Computed values

Al substituting for Ni at the coincidence interface of Pnma NiSi(010) with two sheets of graphene, substituting for Ni 1.1 Å from the interface plane, one solute atom per 1.13 nm², matched at 4:21 surface cells, rotated by 12.6°, graphene strained by 2.4% and 1% by r²SCAN+rVV10 (remark: not checked against measurements; an idealized interface, with no sites tried inside the graphene) -> segregation energy from a substitutional site in bulk NiSi (negative if bound) -1.44 eV
W_Ni substitutional defect at the (101) twin boundary in MnP-type NiSi, 1.01 nm² per solute atom by DFT (PBEsol) (remark: not checked against measurements) -> segregation energy from a substitutional site in bulk NiSi (negative if bound) (most stable site) -0.29 eV
As substituting for Si at the coincidence interface of Pnma NiSi(010) with Ta-terminated WC-type TaN(0001), on the highest-compression Si site, 1 solute per 1.42 nm², 5:19 surface-cell ratio, 7.4° in-plane rotation, TaN under 3.5% and -3% strain by DFT (r2SCAN) (remark: not checked against measurements; an idealized interface, with no sites tried inside the TaN) -> segregation energy from a substitutional site in bulk NiSi (negative if bound) 0.18 eV